Simulation summary

CrSbO4 in Cmmm; Boltzmann equation in r2SCAN+U; relative contribution of phonon coherences to the lattice thermal conductivity at 300 K (BTE, r2SCAN+U) 0.32 %; mode-averaged phonon linewidth normalized by frequency at 300 K in r2SCAN with a Hubbard U correction 0.6 %